Calculated properties

compound	symmetry	case	functional	machine-learning force field (MLFF) adsorption energy ΔE_ads of C at a geometry relaxed only with the MLFF [eV]	machine-learning force field (MLFF) adsorption energy ΔE_ads of O at a geometry relaxed only with the MLFF [eV]	ΔΔE_ads(C − O) with both relaxation and energies from a machine-learning interatomic potential and no DFT relaxation [eV]
Mn3FeGe2	Amm2, No. 38	(100) surface, slab: large	learned potential, on a structure that it relaxed and DFT didn't	2.30	-0.69	2.98